Computed values

We ran r2SCAN+rVV10 on initially bare CoSi2(111), ending in a Si-Co-Si trilayer, after adsorbing 0.9 O per nm² (1.10 nm² cell) and found that its Q$_{Bader}$ (mean, before modification) of surface Co that ends up bonded to 1 added O is -1.02 e, its final-state mean Bader charge of surface cobalt bonded to 1 added O is -0.45 e, its mean d(Co–Si) of intact back bonds, pre-modification, surface Co receiving 1 added O is 2.287 Å and its mean bond distance from surface Co carrying 1 added O to its back-bonded Si neighbours, intact bonds, after modification is 2.358 Å. When initially bare rutile GeO2(110), after replacing 5.6 O per nm² by S (1.07 nm² cell) is calculated with r2SCAN+rVV10 (remark: a rebuilt layer, which a real surface needn't reach; sensitive to the slab's thickness), the ⟨q$_{Bader}$⟩ before modification, lifted surface Ge bonded to 2 added S is 2.56 e and the mean net Bader charge after modification, lifted surface Ge atoms bonded to 2 added S atoms is 1.46 e. When (2×1)-reconstructed Ge(100) with one Cl on every dimer atom after Cl→F exchange of 1.6 per nm² (1.28 nm² cell) is calculated with r2SCAN+rVV10, the Q$_{Bader}$ (mean, before modification) of surface Ge that ends up bonded to 1 added F is 0.52 e, the final-state mean Bader charge of surface germanium bonded to 1 added F is 0.72 e, the mean Ge–Ge back-bond length before modification, for back bonds that stay intact, surface Ge bonded to 1 of the added F is 2.473 Å and the mean bond distance from surface Ge carrying 1 added F to its back-bonded Ge neighbors, intact bonds, after modification is 2.474 Å. We ran r2SCAN+rVV10 on NiSi(010) (Pnma, b < a and b < c) with 28.3 O atoms per nm² adsorbed on the clean surface (1.13 nm² cell) (remark: a rebuilt layer, which a real surface needn't reach; r2SCAN+rVV10's magnetism here may be an artefact; the starting surface has a lower form) and found that its Q$_{Bader}$ (mean, before modification) of surface Ni that ends up bonded to 1 added O is -0.50 e, its final-state mean Bader charge of surface nickel bonded to 1 added O is 0.00 e, its mean d(Ni–Si) of intact back bonds, pre-modification, surface Ni receiving 1 added O is 2.332 Å and its mean bond distance from surface Ni carrying 1 added O to its back-bonded Si neighbours, intact bonds, after modification is 2.264 Å. When I-covered Al(100) at a coverage of 9.4 I atoms/nm², starting from the clean surface (1.27 nm² cell) is calculated with r2SCAN+rVV10 (remark: a rebuilt layer, which a real surface needn't reach), the ⟨q$_{Bader}$⟩ before modification, lifted surface Al bonded to 3 added I is 0.00 e, the mean net Bader charge after modification, lifted surface Al atoms bonded to 3 added I atoms is 1.59 e, the initial (pre-modification) average length of the surviving Al–Al back bonds of a lifted surface Al that gains 3 I from the added atoms is 2.821 Å and the average length of the intact Al–Al back bonds after surface modification, for a lifted surface Al bonded to 3 added I is 2.744 Å. We ran r2SCAN+rVV10 on Cl-covered Ir(100) at a coverage of 13.6 Cl atoms/nm², starting from the clean surface (1.18 nm² cell) (remark: a rebuilt layer, which a real surface needn't reach) and found that its ⟨q$_{Bader}$⟩ before modification, lifted surface Ir bonded to 6 added Cl is -0.06 e and its mean net Bader charge after modification, lifted surface Ir atoms bonded to 6 added Cl atoms is 1.05 e. When initially bare tetragonal SrTiO3(001), TiO2-ended, after replacing 9.9 O per nm² by S (1.21 nm² cell) is calculated with r2SCAN+rVV10 (remark: a rebuilt layer, which a real surface needn't reach), the ⟨q$_{Bader}$⟩ before modification, lifted surface Sr bonded to 4 added S is 1.62 e, the mean net Bader charge after modification, lifted surface Sr atoms bonded to 4 added S atoms is 1.57 e, the average length of the intact Sr–O back bonds before surface modification (lifted surface Sr bonded to 4 added S) is 2.648 Å and the average length of the remaining back bonds to O on the modified surface, for lifted surface Sr binding 4 added S is 2.507 Å. When initially bare GaN(10-10), after adsorbing 4.1 HBr per nm² (0.99 nm² cell) is calculated with r2SCAN+rVV10, the Q$_{Bader}$ (mean, before modification) of surface N that ends up bonded to 1 added H is -1.59 e, the final-state mean Bader charge of surface nitrogen bonded to 1 added H is -1.51 e, the mean d(N–Ga) of intact back bonds, pre-modification, surface N receiving 1 added H is 1.858 Å and the mean bond distance from surface N carrying 1 added H to its back-bonded Ga neighbours, intact bonds, after modification is 1.937 Å. We ran r2SCAN+rVV10 on GaAs(110) + 3.0 Br/nm² (adsorbed on the bare surface) (1.35 nm² cell) (remark: a rebuilt layer, which a real surface needn't reach) and found that its Q$_{Bader}$ (mean, before modification) of surface Ga that ends up bonded to 1 added Br is 0.70 e, its final-state mean Bader charge of surface gallium bonded to 1 added Br is 0.84 e, its mean d(Ga–As) of intact back bonds, pre-modification, surface Ga receiving 1 added Br is 2.438 Å and its mean bond distance from surface Ga carrying 1 added Br to its back-bonded As neighbours, intact bonds, after modification is 2.430 Å. When a restructured amorphous Al$_{2}$O$_{3}$ surface bearing OH groups following uptake of 3.6 HF per nm² (1.11 nm² cell) is calculated with r2SCAN+rVV10 (remark: a rebuilt layer, which a real surface needn't reach; one patch of a glass that a learned potential made), the Q$_{Bader}$ (mean, before modification) of surface Al that ends up bonded to 2 added F is 2.58 e, the final-state mean Bader charge of surface aluminum bonded to 2 added F is 2.61 e, the mean d(Al–O) of intact back bonds, pre-modification, surface Al receiving 2 added F is 1.777 Å and the mean bond distance from surface Al carrying 2 added F to its back-bonded O neighbours, intact bonds, after modification is 1.809 Å. We ran r2SCAN+rVV10 on formerly bare c-TaN(100) after exchanging 1.3 N per nm² for O at 2 O per N (0.77 nm² cell) (remark: a rebuilt layer, which a real surface needn't reach; r2SCAN+rVV10's magnetism here may be an artefact; the starting surface has a lower form) and found that its Q$_{Bader}$ (mean, before modification) of surface Ta that ends up bonded to 1 added O is 1.90 e, its final-state mean Bader charge of surface tantalum bonded to 1 added O is 2.53 e, its mean d(Ta–N) of intact back bonds, pre-modification, surface Ta receiving 1 added O is 2.203 Å and its mean bond distance from surface Ta carrying 1 added O to its back-bonded N neighbours, intact bonds, after modification is 1.943 Å. We ran r2SCAN+rVV10 on HBr/anatase-TiO$_{2}$(001) (coverage 5.5 nm⁻², clean starting surface) (1.28 nm² cell) (remark: a rebuilt layer, which a real surface needn't reach; the starting surface has a lower form) and found that its Q$_{Bader}$ (mean, before modification) of surface O that ends up bonded to 1 added H is -1.13 e, its final-state mean Bader charge of surface oxygen bonded to 1 added H is -1.25 e, its mean d(O–Ti) of intact back bonds, pre-modification, surface O receiving 1 added H is 1.958 Å and its mean bond distance from surface O carrying 1 added H to its back-bonded Ti neighbours, intact bonds, after modification is 2.053 Å. We ran r2SCAN+rVV10 on initially bare Au(100), after adsorbing 8.9 Cl per nm² (1.34 nm² cell) (remark: a rebuilt layer, which a real surface needn't reach) and found that its ⟨q$_{Bader}$⟩ before modification, lifted surface Au bonded to 4 added Cl is -0.04 e, its mean net Bader charge after modification, lifted surface Au atoms bonded to 4 added Cl atoms is 0.85 e, its initial (pre-modification) average length of the surviving Au–Au back bonds of a lifted surface Au that gains 4 Cl from the added atoms is 2.898 Å and its average length of the intact Au–Au back bonds after surface modification, for a lifted surface Au bonded to 4 added Cl is 3.519 Å. We ran r2SCAN+rVV10 on HCl-adsorbed Cu$_{2}$O(111) (surface density 7.3 HCl nm⁻², no preadsorbed species) (1.24 nm² cell) (remark: a rebuilt layer, which a real surface needn't reach) and found that its Q$_{Bader}$ (mean, before modification) of surface O that ends up bonded to 1 added H is -1.11 e, its final-state mean Bader charge of surface oxygen bonded to 1 added H is -1.19 e, its mean d(O–Cu) of intact back bonds, pre-modification, surface O receiving 1 added H is 1.824 Å and its mean bond distance from surface O carrying 1 added H to its back-bonded Cu neighbours, intact bonds, after modification is 1.869 Å.